Simulation summary

At the RPBE//rev-vdW-DF2 level, the surface reaction CHCHCHC_ads → CHCHCH_ads + C<sub>ads</sub> over Rh(100) (remark: not checked against measurements) shows a ΔE<sub>rxn</sub> (species adsorbed separately) of -0.53 eV.
At the r2SCAN+rVV10 level, a C atom (in CH2; bonded to 2 H, and to 2 Si of the surface) of reacted CH2 (inserted into a surface Si-Si bond) on Si(100)-(2×1):Cl with Cl–Si–Si–Cl dimers (at a coverage of 0.85/nm²) (remark: other products may be lower) shows a r(C-H) of 1.10 Å, an adsorbate–substrate bond distance d(C–Si) of 1.86 Å and a Δz above the uppermost heavy atom of the adsorbate-free surface of -0.9 Å.
At the r2SCAN + harmonic transition-state theory level, an O-vacancy defect near the Al-doped HfO<sub>2</sub>/SiO<sub>2</sub>/Si(001) interfaces (0.8 Å into the amorphous SiO2 from interface 2, the first interface of SiO2 with HfO2, total charge 0, reaction: Si-Si + a free H atom → Si• + H-Si, or a bridge of H) (remark: one path at one site in one model; may include a change elsewhere in the stack; only H's modes are counted; no tunnelling; not checked against measurements) shows a KIE (k<sub>H</sub>/k<sub>D</sub>) of the reverse reaction at 125 °C of 4.0 and a KIE (k<sub>H</sub>/k<sub>D</sub>) of the reverse reaction at 400 °C of 2.2.
According to HSE06 on r2SCAN geometries, an In atom (neighbours O at 2.15, 2.18, 2.20, 2.21, 2.38 and 2.40 Å; nearest metal Ga at 3.11 Å; 4.97 Å from the defect) at an O vacancy with one H 2.6 Å away (charge 0; as H on metal; the missing O was bonded to 2 In and 1 Ga; the metals nearest to the vacant site are Ga at 1.9 Å, In at 2.3 Å, In at 2.3 Å, Ga at 3.0 Å and In at 3.4 Å) in In-Ga-O in the amorphous phase (In:Ga at. ratio 3:1) (remark: a learned potential made the glass; this form is never the stable one in HSE06) has a l = 0 component of the spin population in the atom's PAW augmentation sphere of 0.001 electrons, a p component of the local spin magnetization in the PAW sphere of 0.000 electrons and a d spin density integrated over the atom's PAW sphere of 0.000 electrons.
According to DFT (PBEsol), the band of the Mo-O stretch of O bonded to Mo (one mode per cell) at the reacting site after the step MoF6 → MoF5* + F* on bare monoclinic HfO<sub>2</sub> (-111) slab (1.3 nm² surface cell) (remark: such values missed their lab check in r2SCAN+rVV10; other bonds also changed, which the equation doesn't show; the product may have lower forms) has a wave number (harmonic) of 1040 1/cm.
At the r2SCAN meta-GGA level, Ta substituting for Al at the Σ3 (112)[1-10] symmetric tilt grain boundary in CsCl-type RhAl (one solute atom per 0.87 nm²) (remark: not checked against measurements) shows an effect of solute on work of separation, per solute atom, Rice-Wang (positive = cohesion-enhancing, negative = embrittling), without solute rearrangement to other surface sites of 0.60 eV, a work of separation with solute minus that without, per area (solute not moved to another surface site after cleavage) of 0.11 J/m^2 and a solute segregation energy to the free surface of RhAl, substitutional bulk reference, no migration to another surface site after cleavage (negative favours segregation) of -0.09 eV.
According to HSE06 on r2SCAN+rVV10 geometries, an SnS-type monolayer of SnSiTe2 (Si and Te above, Sn and Te below) (relaxed from a polar start) (remark: not checked against measurements; another form is lower than the polar one) has a calculated bandgap energy of 0.95 eV.
At the PBEsol on r2SCAN+rVV10 geometries level, a ferroelectric Pca2_1 ZrO<sub>2</sub>(001) film sandwiched between W(110) electrodes under short-circuit conditions (8 cation planes thick, bcc W strained to fit the film, abrupt single-domain model, polarization counted from cubic fluorite, with 1/2 O added and 1/2 H added for each outermost cation at its top interface, polarized toward the top interface) (remark: not checked against measurements; includes any change in the interface's reconstruction) shows a ΔE (stoichiometric to hydroxylated interface, O<sub>2</sub> and H<sub>2</sub> references, 0 K, uncorrected) of -4.27 eV per OH added.
At the HSE06-D3(BJ)//r2SCAN+rVV10 level, the reaction BCl3(g) → BCl2* + Cl* (dissociative adsorption; BCl2 goes to the Ge atom and Cl to the Sn atom) at the two atoms of one dimer (bare Ge and bare Sn) on Ge(001)-(2×1):H surface, apart from the reacting sites (2.56 nm² supercell) (remark: not checked against measurements) shows a ΔE<sub>ads</sub> before reaction (negative if bound) of -0.86 eV and a reaction energy ΔE, separated reactants → product of -1.57 eV.
According to HSE06 on r2SCAN geometries, an O atom (bonded to 1 Ga and 3 Zn; 3.24 Å from the defect) at interstitial H (charge +1; as a hydroxyl; nearest metals Ga at 2.4 Å, Ga at 2.5 Å, Zn at 2.8 Å, Zn at 2.8 Å and Ga at 3.0 Å) in Ga-Zn-O in the amorphous phase (Ga:Zn at. ratio 1:1) (remark: such values missed their lab check; a learned potential made the glass; the sign means little, as η is near 1) has an oxygen-17 quadrupolar coupling C_Q of -2.03 MHz.
According to r2SCAN ΔSCF, an O atom (neighbours Ga at 1.88 Å (which has 4 O), In at 2.13 Å (6 O), In at 2.26 Å (6 O)) in amorphous In-Ga-Zn-O (In:Ga:Zn = 3:2:1) (pristine structure from quench run 5) (remark: not checked against measurements; a learned potential made the glass) has an O 1s core-level binding energy shift relative to the O average in the defect-free film of -0.15 eV.
At the LAK on r2SCAN geometries level, MgZnO<sub>2</sub> (Pmc21) with Ce replacing 6.25% of the Zn atoms, i.e. 1.3×10²¹ Ce atoms per cm³ (ordered alloy phase, periodic dopants in the neutral charge state, undoped r2SCAN lattice vectors, spin-orbit effects omitted) (remark: the same calculation in HSE06 missed its lab check) shows an E<sub>F</sub> − E<sub>VBM</sub> of 3.953 eV, an upward shift of the absorption onset energy of 1.110 eV, a m*<sub>opt</sub> (electrons) of 0.553 m0 and a plasma energy E<sub>p</sub> without background dielectric screening of 1.82 eV.